DFT results

Cu$_6$Zn$_2$Ge in P$\bar{1}$ / DFT-r2SCAN / formation energy per atom: -0.02 eV/atom
CdInPSe in Pmn21 / r2SCAN+rVV10 / formation energy per atom: -0.53 eV/atom
Mn$_3$Co$_4$Ge$_6$ in Cmm2 / DFT-r2SCAN / formation energy per atom: -0.08 eV/atom
Tb$_6$As$_5$ in C2/m / DFT-r2SCAN / formation energy per atom: -1.64 eV/atom
ordered ZnSe$_{0.2}$S$_{0.8}$ in I$\bar{4}$m2 / DFT-r2SCAN / formation energy per atom: -0.95 eV/atom
LuCuO$_2$ in R$\bar{3}$m / r2SCANh / formation energy per atom: -2.61 eV/atom
Ti$_2$Nb$_5$Mo$_4$ in I4/mmm / DFT-r2SCAN / formation energy per atom: -0.06 eV/atom
Pd$_6$Cu$_7$ in P6$_3$/mmc / DFT-r2SCAN / formation energy per atom: -0.09 eV/atom
LaNi$_3$Rh$_2$ in Cmmm / DFT-r2SCAN / formation energy per atom: -0.33 eV/atom
In$_3$Te$_2$S$_2$ in C2/m / r2SCAN+rVV10 / formation energy per atom: -0.52 eV/atom
Sr$_5$Ge$_3$ in I4/mcm / DFT-r2SCAN / formation energy per atom: -0.67 eV/atom
CaTeO3 in P21 / DFT-r2SCAN / formation energy per atom: -2.12 eV/atom [experimental value: CaTeO3 (phase not stated): formation enthalpy = -1123 kJ/mol]
HgC$_4$F$_6$ in P$\bar{1}$ / optB86b-vdW / formation energy per atom: -0.84 eV/atom
Y$_2$IrGa$_3$ in P6$_3$/mmc / DFT-r2SCAN / formation energy per atom: -0.86 eV/atom
Sr$_2$Zn$_3$O$_5$ in Amm2 / DFT-HSE06 / formation energy per atom: -1.94 eV/atom
TlNb$_6$Te$_3$S$_5$ in P$\bar{6}$ / r2SCAN+rVV10 / formation energy per atom: -0.97 eV/atom